BEEF-vdW gives MgPbCdSnTe$_{4}$ (P2/m) a formation enthalpy of -0.43 eV per atom.

MS2 gives AgPt$_{2}$Ga (I4/mmm) (remark: doubtful: it includes the strain energy of another functional's geometry) a formation enthalpy of -0.33 eV per atom.

r2SCAN predicts that Hf$_{4}$CN (Cmmm) has a formation enthalpy of -1.05 eV per atom.

TM gives NbZn2Al3 (P4/mmm) (remark: doubtful: the cell isn't fully relaxed) a formation enthalpy of -0.07 eV per atom.

r2SCAN predicts that Al$_{2}$AsSbO$_{8}$ (Cmmm) has a formation enthalpy of -2.23 eV per atom.

HSE06 gives PdRh$_{3}$ (P4/mmm) (remark: doubtful: it includes the strain energy of another functional's geometry) a formation enthalpy of 0.06 eV per atom.

LDA gives Y2Ru2Ga (Immm) (remark: doubtful: it includes the strain energy of another functional's geometry) a formation enthalpy of -0.45 eV per atom.

rev-vdW-DF2 gives CsKAuSb (P2$_{1}$/m) a formation enthalpy of -0.51 eV per atom.

r²SCAN+rVV10 gives ordered In$_{0.25}$Al$_{0.75}$Te$_{0.25}$Se$_{0.75}$ (Cm) (remark: doubtful: it includes the strain energy of another functional's geometry) a formation enthalpy of -0.67 eV per atom.

HSE06 predicts that Hf$_{2}$Nb$_{2}$Al$_{3}$ (P6/mmm) has a formation enthalpy of -0.26 eV per atom.

MACE-MPA-0 (machine-learned potential) predicts that ordered LiSnBr$_{0.5}$Cl$_{2.5}$ (P1) has a formation enthalpy of -1.41 eV per atom.

rSCAN gives Hf$_{3}$S$_{5}$Te (P31m) (remark: doubtful: it includes the strain energy of another functional's geometry) a formation enthalpy of -1.68 eV per atom.

rVV10 predicts that RhCu$_{2}$Mg$_{3}$ (P4/mmm) has a formation enthalpy of -0.26 eV per atom.

r2SCAN predicts that BaSrTiSeS$_{3}$ (P2$_{1}$) has a formation enthalpy of -2.07 eV per atom.

MACE-MPA-0+D3(BJ) (machine-learned potential) gives C$_{2}$MgN$_{2}$S$_{2}$ (P2$_{1}$/c) a formation enthalpy of -0.25 eV per atom.

r²SCAN+rVV10 gives Ca$_{2}$LaTaO$_{6}$ (R$\bar{3}$) a formation enthalpy of -3.40 eV per atom.

PBEsol gives TaNb2Au6Ga3 (Cmmm) a formation enthalpy of -0.15 eV per atom.

rev-vdW-DF2 predicts that LaThSe4Cl4 (C2) has a formation enthalpy of -1.68 eV per atom.

r2SCAN gives MgCu2SiTe4 (I-42m) a formation enthalpy of -0.34 eV per atom.

MACE-MPA-0 (machine-learned potential) gives MgYZn$_{2}$Pb (I$\bar{4}$m2) a formation enthalpy of -0.22 eV per atom.

MACE-MPA-0 (machine-learned potential) predicts that ScTiAuGa (P4mm) has a formation enthalpy of -0.53 eV per atom.

HSE06 gives Cu$_{2}$CdSiO$_{3}$Se (Cm) (remark: doubtful: it includes the strain energy of another functional's geometry) a formation enthalpy of -1.18 eV per atom.

r²SCAN+D3(BJ) predicts that beta-HgS (F-43m) (remark: doubtful) has a formation enthalpy of -0.23 eV per atom. Measurements on HgS (F-43m) find a formation enthalpy of -53.6 kJ/mol, or -0.278 eV/atom (black, cubic).

MACE-MPA-0 (machine-learned potential) predicts that BaAl$_{2}$PbO$_{6}$ (R$\bar{3}$) has a formation enthalpy of -2.45 eV per atom.